DFT results

Q: What does PET-OMAD-S (machine-learned potential) give for In2GaP2As (space group I-4m2, no. 119)?
A: The energy of formation is -0.24 eV per atom.

Q: What does PET-OMat-S (machine-learned potential) give for MoRuN (space group P4/nmm)?
A: The energy of formation is -0.14 eV per atom.